Computed values

According to HSE06 hybrid DFT, Li2ZrCl6 (space group P-31c) has a theoretical band gap of 4.83 eV.

According to r2SCAN meta-GGA, Ni10HoSi2 (space group P4/nmm) has a permittivity at 633 nm (ε1) of -5.5 and a permittivity at 633 nm (ε2) of 23.